Simulation summary

- WIn2AsO8 (Cmmm, #65): MS1 energy of formation -1.62 eV per atom